First-principles data

## antiparallel bilayer of WS2 on MoS2 midway between AbA BaB and AbA CbC stacking, site order bottom to top, uppercase = anion, coherently strained layers, symmetric double-gate doping, Tel = 300 K, fixed ions
LDA results
remark: not checked against measurements
electronic free energy relative to AbA BaB stacking with 3×10¹³ electrons per cm²: 28.14 meV per unit cell

## an antiparallel bilayer of MoSe2 on WSe2 in AbA CbC stacking, sites lettered from the bottom, anions in capitals, strained to a common lattice, doped by two symmetric gates, carriers at 300 K, atoms held fixed
LDA results
remark: not checked against measurements
electronic free energy relative to AbA BaB stacking with 3×10¹³ electrons per cm²: 37.25 meV per unit cell